Q: What does HSE06-D3(BJ)//r2SCAN+rVV10 give for gaseous InF2(OCH3) (remark: only r2SCAN+rVV10 has a lab check's verdict)?
A: The dimerisation energy per dimer formed, with bound dimers negative is -2.42 eV.